Calculated properties

Task: estimate the DFT (r2SCAN) result for a Ge atom occupying a Fe lattice site in L12 Ni$_3$Fe (Pm-3m) (1 in 8).
Answer: energy of substitution -0.2 eV

Task: estimate the WC result for a (100) slab of In$_8$Al (about 10 Å thick).
Answer: work function φ 3.8 eV

Task: estimate the MS-PBEl result for the (100) surface of CaCoSi (P4/nmm) (17.4 Å film) (remark: doubtful: it includes the strain energy of another functional's geometry).
Answer: surface formation energy 1.4 J/m^2

Q: What does DFT (r2SCAN) give for a Pb atom occupying a Mg lattice site in MgTa$_2$O$_6$ (P4$_2$/mnm) (1 in 4)?
A: The lattice parameter a is 4.798 Å, the unit-cell edge length c is 9.361 Å, the ⟨d$_{NN}$⟩ (dopant site, 6-fold coordination) is 2.360 Å and the change in average atomic volume is 5.047 %.

Q: What does hybrid DFT (HSE06) give for a neutral Nb antisite on the Hf site in Hf$_2$NbAl (P4/mmm) (32-atom cell)?
A: The density of states N(E) averaged over approximately E$_F$ ± 0.4 eV is 0.693 states/eV per atom.

Q: What does DFT (r2SCAN) give for a Si atom occupying a N lattice site (site 8 of 8) in YScN$_2$ (R3m) (1 in 24)?
A: The lattice parameter a is 3.354 Å, the unit-cell edge length c is 65.77 Å, the ⟨d$_{NN}$⟩ (dopant site, 6-fold coordination) is 2.597 Å and the change in average atomic volume is 2.675 %.

Q: What does DFT (r2SCAN) give for a Zr atom occupying a Ta lattice site in Au$_3$TaSe$_4$ (P-43m) (1 in 4)?
A: The lattice parameter a is 6.094 Å, the ⟨d$_{NN}$⟩ (dopant site, 4-fold coordination) is 2.599 Å and the change in average atomic volume is 0.758 %.

Q: What does DFT-PBEsol give for a Pd atom occupying a Li lattice site in Li$_2$CrF$_6$ (P4$_2$/mnm) (1 in 8)?
A: The energy of substitution is 5.1 eV.

Task: estimate the DFT-PBEsol result for the (100) surface of TmPd2Si2 (I4/mmm) (6.1 Å film).
Answer: surface formation energy 1.6 J/m^2

Q: What does hybrid DFT (HSE06) give for CaSc$_2$MoO$_6$ (R3) (remark: doubtful: the cell's symmetry or starting geometry may have kept it from a lower structure)?
A: The calculated maximum bandgap in the neighbourhood of the Fermi energy is 2.373 eV and the calculated occupied-unoccupied gap is 1.569 eV.

Task: estimate the DFT-PBEsol result for the (110) surface of YAgCu (I4mm) (12.5 Å film).
Answer: work function φ 3.5 eV

Task: estimate the hybrid DFT (HSE06) result for a F atom occupying an O lattice site (site 5 of 5) in H$_2$CuSeO$_5$ (P-1) (1 in 20) (remark: doubtful).
Answer: calculated maximum bandgap in the neighbourhood of the Fermi energy 2.202 eV